Simulation summary

Task: estimate the r²SCAN result for an O atom (bonded to 2 Ga and 1 Zn; 3.73 Å from the defect) at interstitial H (charge -1; as a hydroxyl; nearest metals Ga at 2.2 Å, Zn at 2.4 Å, In at 2.7 Å, Ga at 2.8 Å and Zn at 2.9 Å) in low-density a-InGaZnO4 model with ρ = 5.53 g·cm⁻³ (remark: such values missed their lab check; a learned potential made the glass; metals trap two of the electrons, and in HSE06 such forms are almost never as stable as charge +1; includes a lasting rearrangement of the glass).
Answer: ¹⁷O quadrupolar coupling constant C_Q 4.97 MHz and asymmetry ηQ of the quadrupole coupling tensor 0.42